Calculated properties

Q: What does PET-OMat-S (machine-learned potential) give for Zn2STe (space group P3m1) ((11-20) in-plane biaxial strain of -1.2%) (remark: without LO-TO splitting)?
A: The highest zone-center phonon frequency is 316 cm⁻¹.

Q: What does DFT (PBEsol) give for Sc5C3N (space group P63mc)?
A: The volume is 15.2 Å³ per atom.